Simulation summary

[rev-vdW-DF2] (101)-oriented alpha-cristobalite SiO2 with 4.9 Q3 Si-OH surface sites per nm², band of the wag of NH2 bonded to Hf and N (mixed with the bend of OH bonded to Hf and Si; one mode per cell) at the reacting site after the step O-HfCl3* + N2H4 → O-HfCl2(NHNH2)* + HCl (earlier: HfCl4 binds at O-H and loses Cl as HCl), in-plane cell area of 1.6 nm² (remark: such values missed their lab check in r2SCAN+rVV10; the product may have lower forms): ω_harm = 1030 cm^-1
[r²SCAN] 4H-SiC (P63mc), oxygen–beryllium defect pair (O_{i}–Be_{Si}), 4H polytype, charge -1, Cs symmetry, local vibrational mode: the 4th highest of 4, mostly of atoms other than the defect's O and Be, in a phonon gap (remark: its lab check passed, but had no case like this): harmonic vibrational wavenumber = 654 cm^-1
[rev-vdW-DF2] β-Si3N4(0001) surface terminated with 6.0 NH2 and 6.0 NH per nm², band of the scissor of NH2 bonded to Si (the higher in wavenumber of 2 such; one mode per cell) at the reacting site before the step N-HfCl(NH2)2* + NH3 → N-Hf(NH2)3* + HCl (earlier: HfCl4 binds at N-H and loses Cl as HCl, then NH3 replaces the grafted group's Cl with NH2, releasing HCl (twice)), in-plane cell area of 1.5 nm² (remark: such values missed their lab check in r2SCAN+rVV10): ω_harm = 1558 cm^-1
[rev-vdW-DF2] hydroxylated (001) surface of monoclinic HfO2 with 7.6 bridging OH groups per nm², band of the O-H stretch of OH bonded to two Hf (one mode per cell) at the reacting site before the step O-H* + (O)2HfCl2* → (O)3HfCl* + HCl (earlier: HfCl4 binds at O-H and loses Cl as HCl, then the grafted group loses Cl as HCl to another O-H; one surface proton had also moved), in-plane cell area of 1.1 nm² (remark: such values missed their lab check in r2SCAN+rVV10): ω_harm = 3687 cm^-1
[r²SCAN+rVV10] fully passivated Si(100)-2×1 with one NH2 on each dimer atom along one side of the row and one H on each along the other, band of the bend of SiH bonded to three Si (2 modes per cell) at the reacting site before the step N-H* + Hf(NEtMe)4 → N-Hf(NEtMe)3* + HNEtMe, in-plane cell area of 1.2 nm²: ω_harm (intensity-weighted mean) = 620 cm^-1, ν̃_harm with H replaced by ²H = 462 cm^-1
[PBEsol] bare (0001)-oriented Ru, band of the umbrella of CH3 bonded to three Ru (2 modes per cell) at the reacting site before the step AlMe2* → AlMe* + Me* (earlier: AlMe3 monomer dissociates at its bond to Me), in-plane cell area of 1.0 nm² (remark: such values missed their lab check in r2SCAN+rVV10; one Me had left the Al atom beforehand, which the equation doesn't show; other bonds also changed, which the equation doesn't show): ω_harm (intensity-weighted mean) = 1142 cm^-1
[r²SCAN] wurtzite GaN (P63mc), lithium–fluorine defect pair (LiGa–FN), charge 0, Cs symmetry, local vibrational mode: the 3rd highest of 6, mostly of atoms other than the defect's Li and F, in a phonon gap (remark: its lab check passed, but had no case like this): harmonic vibrational wavenumber = 514 cm^-1, harmonic wavenumber for a supercell of 72 lattice sites with single-k-point sampling = 505 cm^-1, harmonic mode frequency ω (defect Li as ⁶Li instead of ⁷Li) = 515 cm^-1
[rev-vdW-DF2] bare (110)-oriented Mo, band of the symmetric Mo-C stretch of C bonded to Co, three Mo and O (mixed with the skeletal bend at C bonded to Co, three Mo and O; one mode per cell) at the reacting site after the step CoCp(CO)2 → Co(C5H5)(CO)* + CO*, in-plane cell area of 1.1 nm² (remark: such values missed their lab check in r2SCAN+rVV10; the product may have lower forms): ω_harm = 588 cm^-1